DFT results

crystal & symmetry & theory & net magnetization [Bohr magnetons per atom] \\
\hline
Sc$_6$VO$_{12}$ & R$\bar{3}$ & DFT-r2SCAN & 0.1 \\
KZrTe$_2$ & R3m & r²SCAN+rVV10 & 0.0 \\
Bi$_2$MnGaO$_6$ & P1 & r²SCAN+U & 0.4 \\
Na$_3$LiNp$_2$O$_6$ & C2/m & r²SCAN+U & 0.5 \\
FeSnF4 & P-1 & r²SCAN+U & 0.0 \\
La$_2$U$_2$Se$_7$ & Imm2 & r²SCAN+rVV10 & 0.4 \\
eta-Mo$_3$Co$_3$N & - & DFT-r2SCAN & 0.9 \\
L12 CrPd3 & Pm-3m & DFT-r2SCAN & 0.0 \\
Ba$_4$NS & C2/m & r²SCAN+rVV10 & 0.1 \\
CsEuS$_2$ & R$\bar{3}$m & r²SCAN+rVV10 & 1.5 \\
NiVO$_4$ & Imma & r²SCAN+U & 0.0 \\
BaMnGe2Cl8 & P-1 & r²SCAN+U+rVV10 & 0.4 \\